DFT results

According to r2SCAN, an O atom (bonded to 3 In and 1 Zn; 3.20 Å from the defect) at an O vacancy (charge 0; the missing O was bonded to 3 In; nearest metals In at 1.8 Å, In at 1.9 Å, In at 2.4 Å, Zn at 3.0 Å and In at 3.8 Å) in amorphous In-Zn oxide (In:Zn = 5:1) (remark: not checked against measurements; a learned potential made the glass; with the core hole its sign may differ) has an O 1s binding energy shift in the initial-state approximation, relative to the O mean in the pristine film of -0.10 eV and an initial-state O 1s core-level shift (CLS) from the same atom's binding energy in the pristine structure of 0.01 eV. At the r2SCAN level, an O atom (bonded to 1 In and 2 Ga; 2.34 Å from the defect) at an O vacancy with one H 2.9 Å away (charge -1; as H on metal; the missing O was bonded to 1 In and 2 Ga; the metals nearest to the vacant site are Ga at 1.4 Å, Ga at 1.6 Å, In at 2.2 Å, Ga at 2.8 Å and Ga at 3.5 Å) in amorphous In-Ga-Zn oxide (In:Ga:Zn = 2:3:1) (remark: not checked against measurements; a learned potential made the glass; metals trap two of the electrons, and in HSE06 such forms are almost never as stable as charge +1; without the cell's charged background, about 0.2 eV higher per unit of positive charge; with the core hole its sign may differ) shows an O 1s binding energy shift in the initial-state approximation, relative to the O mean in the pristine film of -0.19 eV and an initial-state O 1s core-level shift (CLS) from the same atom's binding energy in the pristine structure of -0.47 eV.